Crystal  Space group  Case  Functional  Remark  Result
Zr4Te5S3  Cm  -  rVV10  doubtful: the average over energy may be far from the value at the Fermi level itself, and can even change the other way  DOS near E_F (about ±0.4 eV) 0.257 states/eV per atom
Cu6InO8  Fm-3m, No. 225  -  WC  -  DOS near E_F (about ±0.4 eV) 0.454 states/eV per atom
La6TiNbBi10  P-31m  -  WC  -  DOS near E_F (about ±0.4 eV) 0.588 states/eV per atom
AgNi8In3  R3m, No. 160  -  r²SCAN  -  DOS near E_F (about ±0.4 eV) 1.038 states/eV per atom
TaNb2Ni2Al7  Cm  at 16 GPa  r²SCAN  -  DOS near E_F (about ±0.4 eV) 0.517 states/eV per atom
Ag5Cu2Au  Pm  -  PBEsol  -  DOS near E_F (about ±0.4 eV) 0.279 states/eV per atom; relative energy E_rel (reference: Pmm2 ordering) 18.78 meV/atom
TaNbIr10  C2/m, No. 12  -  vdW-DF-cx  -  DOS near E_F (about ±0.4 eV) 0.684 states/eV per atom
Ba5YC6  C2/m, No. 12  under uniaxial strain of +1.5% in the [010] direction, other dimensions fixed  r²SCAN  -  DOS near E_F (about ±0.4 eV) 1.075 states/eV per atom